Simulation summary

Crystal & Method & Remark & Result \\
\hline
interface between Nb (110) and LaOBr (001) (matlockite type) & r2SCAN+rVV10 & this method failed a lab check: a work of adhesion's change between two substrates & separation work 0.570 J m-2; work of adhesion W$_{ad}$ (at most 2γ_metal) 0.570 J m-2; angle of contact 140 degrees \\
Fd-3m YPt2(110) on Pm-3m Ba3SnO(110) & r2SCAN+rVV10 & - & ideal work of separation (W$_{sep}$) 1.69 J m-2; shortest interatomic distance across the interface 2.62 angstrom; contact potential 2.36 eV \\